crystal & symmetry & method & result \\
\hline
iron rhodium sulfide (FeRhS4) & P21/c & r²SCAN & mean Fe spin magnetic moment including the spin polarization it induces 0.84 μ_B \\
LaNi2Si2N & I4/mmm & r²SCAN & La 5d electron count per atom (filled states) 2.0; DOS-weighted average of E − E_F over occupied La 5d states -3.03 eV; La 4f electron count per atom (filled states) 0.2; DOS-weighted average of E − E_F over occupied La 4f states -2.33 eV; Ni 3d electron count per atom (filled states) 8.9; DOS-weighted average of E − E_F over occupied Ni 3d states -2.57 eV \\
barium nickel zirconium sulfide (BaNiZrS3) & Cmcm & r²SCAN & λ at the reflectance dip 400 nm; reflectivity at the dip wavelength 23 % \\
Zn3Ga3Al & P63/m & r²SCAN & zinc 3d density of states at the Fermi energy per eV per zinc atom 0.011; gallium 4s density of states at the Fermi energy per eV per gallium atom 0.12; gallium 4p density of states at the Fermi energy per eV per gallium atom 0.30; aluminum 3p density of states at the Fermi energy per eV per aluminum atom 0.25 \\
ordered PtGa0.5Al1.5 & Pmc21 & r²SCAN & ħω_p (intraband, unscreened) 5.29 eV; lowest bare plasma energy over all polarisations 4.97 eV; ħω of the lowest plasmon 18.28 eV; localised surface plasmon Q factor (−ε_1/ε_2) for 633 nm light 0.16; solar absorptance of an opaque sample 39 %; fraction of daylight transmitted by a 10-nm-thick film 29 % \\
ZrCo2SiB & I4mm & r²SCAN & mean net atomic charge of Zr from Bader analysis 1.75 e; mean net atomic charge of Co from Bader analysis -0.47 e; mean net atomic charge of Si from Bader analysis -0.04 e; mean net atomic charge of B from Bader analysis -0.76 e \\
RbB3N2H12 & P21/c & r²SCAN & C11 25.1 GPa; C12 9.8 GPa; C13 9.3 GPa; C22 16.7 GPa; C23 7.9 GPa; C33 29.5 GPa \\
Ir-Ti-Al compound Ir2TiAl & I4/mmm & r²SCAN & plasma energy 4.87 eV; RMS Fermi velocity 7.61 ×10⁵ m/s; electrical resistivity times electron MFP 15.9 ×10⁻¹⁶ Ω m²; minimum plasma frequency 1.30 eV; Drude plasma energy (maximum over directions) 8.22 eV; ρλ along the most favorable axis 5.58 ×10⁻¹⁶ Ω m² \\